First-principles data

## Ba2NiIrGa6 [No. 166]
r2SCAN results
free-carrier plasma energy without interband screening: 2.21 eV
lowest unscreened intraband plasma energy over electric-field directions: 2.10 eV
lowest plasmon energy: 12.21 eV
α_s (opaque sample): 44 %
luminous transmittance of a 10 nm thick film: 21 %
spectral width of the indefinite-permittivity range: 0.00 eV

## BiTi2TaO8 [C2/m]
r2SCAN results
mean atoms-in-molecules (AIM) charge on Bi: 2.06 e
mean atoms-in-molecules (AIM) charge on Ti: 2.31 e
mean atoms-in-molecules (AIM) charge on Ta: 3.05 e
mean atoms-in-molecules (AIM) charge on O: -1.22 e

## Rb2PbCl4 [Pbam]
r²SCAN+rVV10 results
cell volume per atom: 33.2 Å³ per atom

## CeFe2Al10 [No. 63]
r2SCAN results
stiffness coefficient c44: 77.1 GPa
stiffness coefficient c55: 84.9 GPa
stiffness coefficient c66: 66.9 GPa

## Sc2CrCo3 [No. 194]
r2SCAN results
small-sphere absorption in water over the 400–700 nm range: 14 μm²/μm³
small-sphere absorption in water over the 700–1350 nm range: 4.2 μm²/μm³

## SrAu4Zn [C2/m]
r2SCAN results
free-carrier plasma energy without interband screening: 4.38 eV
lowest unscreened intraband plasma energy over electric-field directions: 4.13 eV
−ε′/ε″ (633 nm): 0.97
α_s (opaque sample): 29 %
luminous transmittance of a 10 nm thick film: 33 %
spectral width of the indefinite-permittivity range: 0.00 eV

## SrPdGe2 [Cmcm]
r2SCAN results
reflectance at 450 nm: 39 %
reflectance at 550 nm: 44 %
reflectance at 633 nm: 48 %
reflectance at 650 nm: 49 %

## Bi2Te2S [No. 11]
r²SCAN shifted to the HSE06 gap + SOC results
n(589 nm) at 3° from the a axis: 3.00
refractive index n_b at 589 nm: 4.20
refractive index n for 589 nm light polarised almost normal to the a–b plane: 4.77

## Na2CoS2 [No. 72]
r²SCAN shifted to the HSE06 gap results
photon energy hν at the 1 per micron onset of direct absorption: 3.46 eV
theoretical offset of the absorption onset above the band gap: 0.25 eV
photon energy hν at the 10 per micron onset of direct absorption: 3.48 eV
linear absorption coefficient (direct transitions, 589 nm): 0.00 per μm
ideal solar cell efficiency for a 0.5 μm thick absorber with direct absorption only: 1.3 %

## diiron silicide (Fe2Si) [No. 123]
r2SCAN results
d ln M/d ln V: 1.16
K: 230 GPa

## Ti2RhPdGa2 [No. 187]
r2SCAN results
stiffness coefficient c11: 288 GPa
stiffness coefficient c12: 146 GPa
stiffness coefficient c13: 99.7 GPa
stiffness coefficient c33: 238 GPa
stiffness coefficient c44: 25.5 GPa

## C14H11O4Rb [No. 15]
r²SCAN+rVV10 results
enthalpy of formation: -0.39 eV atom⁻¹

## Mg8Au2In3 [No. 65]
r2SCAN results
ε″ (interband, 0.5 eV): 104
ε″ (interband, 0.75 eV): 60
ε″ (interband, 1 eV): 42
ε″ (interband, 1.25 eV): 34
ε″ (interband, 1.5 eV): 27
ε″ (interband, 2 eV): 17

## Ca2Sb2S5 [No. 14]
r²SCAN+rVV10 results
m*_DOS (electrons): 2.4 m_e
N_C (300 K): 9.4e+19 per cm³
energy of the next conduction band above the lowest one: 0.00 eV
hole effective mass m_p*: 0.44 m_e
density-of-states mass m_d* for holes: 1.4 m_e
effective density of states for holes at T = 300 K: 4.3e+19 per cm³

## La3Pd7Ge4 [No. 12]
r2SCAN results
shortest Pd–Ge bond length: 2.53 Å
shortest La–Pd bond length: 3.09 Å
shortest La–Ge bond length: 3.10 Å

## NaTlNpCl6 [P-31c]
r²SCAN+U results
Tl 6s orbital occupancy per atom: 2.0
Tl 6s-band center vs. VBM (occupied states): -2.69 eV
Tl 6p orbital occupancy per atom: 0.6
Np 6d orbital occupancy per atom: 2.1
Np 5f orbital occupancy per atom: 3.8
Np 5f-band center vs. VBM (occupied states): -0.91 eV

## Na2Ag(CO3)2 [No. 14]
HSE06 results
theoretical minimum vertical gap between the valence and conduction bands: 1.92 eV

## Ag4Ga [I4/m]
r2SCAN results
worst-axis resistivity scaling figure of merit ρ_0 × λ: 10.2 ×10⁻¹⁶ Ω m²

## VCr2Rh9 [No. 123]
r2SCAN results
net spin moment: 0.00 Bohr magnetons per atom

## LaMnSe3 [No. 62]
r2SCAN results
intraband plasma frequency: 1.31 eV
root-mean-square Fermi velocity: 2.18 ×10⁵ m/s
λ × ρ_0: 70.7 ×10⁻¹⁶ Ω m²
lowest plasma frequency ω_p: 1.01 eV
max. plasma freq.: 1.51 eV
resistivity × MFP along the best axis: 55.3 ×10⁻¹⁶ Ω m²

## BaPd2Zn2 [I4/mmm]
r2SCAN results
Ba 5d projected DOS at the Fermi level (states/eV per Ba atom): 0.44
Pd 4d projected DOS at the Fermi level (states/eV per Pd atom): 0.14
Zn 3d projected DOS at the Fermi level (states/eV per Zn atom): 0.005

## HfCoNi2 [No. 123]
r2SCAN results
site-resolved magnetic moment (Hf): -0.13 μ_B
site-resolved magnetic moment (Co): 0.86 μ_B
site-resolved magnetic moment (Ni): 0.18 μ_B

## IrGe2 [No. 12]
r2SCAN results
position of the reflectivity dip: 700 nm
R_min at the reflectivity dip: 44 %

## La5Cu2Al [I4/mcm]
r2SCAN results
theoretical band-gap energy: 0.00 eV

## Pr4Mg5Ge6 [No. 36]
r2SCAN results
cell volume per atom: 23.9 Å³ per atom

## SrCo2(AsO4)2 [No. 148]
r²SCAN+U results
mean Co spin moment together with the spin it induces in its surroundings: 3 μ_B

## Ba2Ag4Zn3Al [P-4m2]
r2SCAN results
main component V_zz of the EFG tensor at Ba: 2.10 ×10²¹ V/m²
EFG asymmetry parameter η at the Ba site: 0.96
absolute value of the nuclear quadrupole coupling constant of barium: 12.0 MHz
highest Ba NQR frequency: 6.85 MHz
main component V_zz of the EFG tensor at Al: -0.59 ×10²¹ V/m²
EFG asymmetry parameter η at the Al site: 0.00

## V3W13 [No. 38]
r2SCAN results
V 3d projected DOS at the Fermi level (states/eV per V atom): 0.49
W 5d projected DOS at the Fermi level (states/eV per W atom): 0.24

## BaGaSiH [No. 156]
r²SCAN shifted to the HSE06 gap results
long-wavelength refractive index: 3.58
high-frequency dielectric constant: 12.8
refractive index at a wavelength of 589 nm: 4.34
static electronic birefringence: 0.465
589 nm birefringence: 0.846
photon energy hν at the 1 per micron onset of direct absorption: 1.54 eV

## V6PtGa [No. 200]
r2SCAN results
small-sphere absorption in water over the 400–700 nm range: 11 μm²/μm³
small-sphere absorption in water over the 700–1350 nm range: 2.9 μm²/μm³

## Y5Pd4In [No. 123]
r2SCAN results
incompressibility: 88 GPa

## SrCuSi3 [I4mm]
r2SCAN results
average Bader volume of Sr: 17.2 Å3
average Bader volume of Cu: 15.9 Å3
average Bader volume of Si: 18.8 Å3